## Mg4Cu2Ga3 (space group C2/m)
DFT (r2SCAN) results
ε_2^inter(0.5 eV): 83
ε_2^inter(0.75 eV): 57
ε_2^inter(1 eV): 48
ε_2^inter(1.25 eV): 43
ε_2^inter(1.5 eV): 29
ε_2^inter(2 eV): 24

## Ag₃Sc₃ZrS₈ (silver scandium zirconium sulfide) (space group R3̄m, rhombohedral)
DFT (r2SCAN) results
Ag 4d orbital occupancy per atom: 9.9
centroid of the occupied Ag 4d PDOS (E_VBM = 0): -2.82 eV
Sc 3d orbital occupancy per atom: 1.6
Zr 4d orbital occupancy per atom: 2.5
S 3p orbital occupancy per atom: 4.8
centroid of the occupied S 3p PDOS (E_VBM = 0): -2.68 eV

## Eu₂(CN₂)Br₂ (space group C2/m, monoclinic)
DFT (r2SCAN) results
Eu 5d orbital occupancy per atom: 0.9
centroid of the occupied Eu 5d PDOS (E_VBM = 0): -5.65 eV
Eu 4f orbital occupancy per atom: 7.0
centroid of the occupied Eu 4f PDOS (E_VBM = 0): -0.18 eV
C 2p orbital occupancy per atom: 1.9
centroid of the occupied C 2p PDOS (E_VBM = 0): -7.60 eV

## Fe-Al compound FeAl₂ (space group Fd3̄m, cubic)
DFT (r2SCAN) results
Fe 3d orbital occupancy per atom: 7.1
centre of gravity of the occupied Fe 3d states with respect to the Fermi energy: -2.28 eV
Al 3p orbital occupancy per atom: 2.2
centre of gravity of the occupied Al 3p states with respect to the Fermi energy: -4.37 eV